Within r2SCAN meta-GGA, an interstitial N2 molecule in amorphous InGaZnO4 (cooled at 3 K/ps) (Fermi level at the conduction band minimum, against N2 gas) (remark: a learned potential made the glass; not checked against measurements; without dispersion) is found to have a standard deviation of the formation energy across sites adjacent to voids in charge state 0 of 0.19 eV.